Q: What does PET-MAD-S 1.6 (machine-learned potential) give for the (100) Mg6CuZn surface (space group I4/mmm) (d_slab = 11.0 Å)?
A: The surface energy is 0.9 J m⁻².

Task: estimate the PBEsol+D3(BJ) result for a neutral P vacancy (site 1 of 4) in GaAl4P4Sb (space group Cm) (30-atom cell, from the pure elements) (remark: doubtful: it includes the strain energy of another functional's geometry).
Answer: defect formation energy 3.9 eV